{"formula": "[Ce(H3SiO4)2(OH)(H2O)4] dissolved in water", "case": "distorted capped trigonal prismatic, doublet, ligand bound by 2 O, protonated at O ×6; ligand, in any protonation state: silicate", "xc": "ωB97M-V/SMD//B3LYP-D4 with no outer waters", "IAO charge on Ce [e]": 1.37, "average net charge per H3SiO4 ligand from IAO population analysis [e]": -0.67, "hydroxo ligand charge q(OH) from IAO population analysis [e]": -0.51, "average net charge per water ligand from IAO population analysis [e]": 0.12, "most positive IAO partial charge among the hydrogen atoms [e]": 0.425, "spin density condensed to the cerium atom": 1.01}